First-principles data

| Formula | Case | Method | Remark | Result |
|---|---|---|---|---|
| ionization of [Sb(OH)5(H2O)] in water to its conjugate base [Sb(OH)6]⁻ and H⁺ | - | ωB97M-V/SMD//B3LYP-D4 with 12 explicit outer waters plus a DLPNO-CCSD(T) correction found without them | the same calculation in ωB97M-V/SMD missed its lab check; the method's mean absolute error on like measurements is 1.9 log units | −log₁₀ Ka (T = 25 °C) 3.6 |
| the aqueous equilibrium [Zr(OH)4(H2O)2] ⇌ [Zr(OH)5(H2O)]⁻ + H⁺ | - | ωB97M-V/SMD//B3LYP-D4 with 12 explicit outer waters plus a DLPNO-CCSD(T) correction found without them | the same calculation in ωB97M-V/SMD missed its lab check; the method's mean absolute error on like measurements is 1.9 log units | −log₁₀ Ka (T = 25 °C) 7.8 |
| C2H6NO2⁺ = C2H5NO2 + H⁺ in aqueous solution | ligand, in any protonation state: acetohydroxamate | ωB97M-V/C-PCM//B3LYP-D4 with no outer waters and a literature proton hydration energy | the same calculation in ωB97M-V/SMD missed its lab check | −log₁₀ Ka (T = 25 °C) -8.3 |
| the aqueous equilibrium [Cu(NO3)(H2O)3] ⇌ [Cu(NO3)(OH)]⁻ + 2 H2O + H⁺ | ligand, in any protonation state: nitrate | ωB97M-V/SMD//B3LYP-D4 with no outer waters and a literature proton hydration energy | this method missed its lab check; the method's mean absolute error on like measurements is 4.1 log units | −log₁₀ Ka (T = 25 °C) 5.4; standard reaction Gibbs energy at 25 °C 31.0 kJ mol⁻¹ |
| acid dissociation [Cu(SO4)(H2O)5] ⇌ [Cu(SO4)(OH)(H2O)3]⁻ + H2O + H⁺ in aqueous solution | ligand, in any protonation state: sulfate | ωB97M-V/C-PCM//B3LYP-D4 with no outer waters and a literature proton hydration energy | the same calculation in ωB97M-V/SMD missed its lab check | −log₁₀ Ka (T = 25 °C) 6.4 |
| the aqueous equilibrium [VOF4(H2O)]⁻ ⇌ [VOF4(OH)]²⁻ + H⁺ | - | ωB97M-V/SMD//B3LYP-D4 with 12 explicit outer waters | this method missed its lab check; the method's mean absolute error on like measurements is 1.6 log units | −log₁₀ Ka (T = 25 °C) 7.5; standard reaction Gibbs energy at 25 °C 42.6 kJ mol⁻¹ |
| reaction [CrF2(H2O)4]⁺(aq) ⇌ [CrF2(OH)(H2O)3](aq) + H⁺(aq) | - | PBE0-D3(BJ)/SMD//B3LYP-D4 with 12 explicit outer waters | the same calculation in ωB97M-V/SMD missed its lab check; the method's mean absolute error on like measurements is 2.2 log units | −log₁₀ Ka (T = 25 °C) 2.1 |
| reaction [PdCl3(H2O)]⁻(aq) ⇌ [PdCl3(OH)]²⁻(aq) + H⁺(aq) | - | ωB97M-V/SMD//B3LYP-D4 with no outer waters and a literature proton hydration energy | this method missed its lab check; the method's mean absolute error on like measurements is 4.1 log units | −log₁₀ Ka (T = 25 °C) 9.8; standard reaction Gibbs energy at 25 °C 56.1 kJ mol⁻¹ |
| ionization of [TaF2(OH)3(H2O)] in water to its conjugate base [TaF2(OH)4]⁻ and H⁺ | - | ωB97M-V/SMD//B3LYP-D4 with no outer waters and a literature proton hydration energy | this method missed its lab check; the method's mean absolute error on like measurements is 4.1 log units | −log₁₀ Ka (T = 25 °C) 1.9; standard reaction Gibbs energy at 25 °C 11.0 kJ mol⁻¹ |
| loss of H⁺ and H2O from [Cu(C2H3N3)(H2O)2]⁺ to give [Cu(C2H3N3)(OH)] in water | ligand, in any protonation state: 1,2,4-triazole | ωB97M-V/SMD//B3LYP-D4 with 12 explicit outer waters plus a DLPNO-CCSD(T) correction found without them | the same calculation in ωB97M-V/SMD missed its lab check; the method's mean absolute error on like measurements is 1.9 log units; a structure keeps a stray imaginary mode | −log₁₀ Ka (T = 25 °C) 5.8 |
| the aqueous equilibrium [LaCl(H2O)7]²⁺ ⇌ [LaCl(OH)(H2O)6]⁺ + H⁺ | - | PBE0-D3(BJ)/SMD//B3LYP-D4 with 12 explicit outer waters | the same calculation in ωB97M-V/SMD missed its lab check; the method's mean absolute error on like measurements is 2.2 log units; a species may have a lower form | −log₁₀ Ka (T = 25 °C) 7.7 |
| the aqueous equilibrium [In(OH)2(H2O)4]⁺ ⇌ [In(OH)3(H2O)3] + H⁺ | - | r2SCAN-D4/SMD//B3LYP-D4 with 12 explicit outer waters | the same calculation in ωB97M-V/SMD missed its lab check; the method's mean absolute error on like measurements is 2.6 log units | −log₁₀ Ka (T = 25 °C) 5.5 |